Simulation summary

| Compound | Space group | System | Theory | Result |
|---|---|---|---|---|
| CaHg3Ti4O12 | Im-3 | - | r²SCAN | formation enthalpy -2.43 eV per atom |
| CdTe3 | C2/c | temperature: 300 | r2SCAN+rVV10 | c-axis κ_lat at room temperature from first-principles Boltzmann transport (r²SCAN) 0.49 W m-1 K-1 |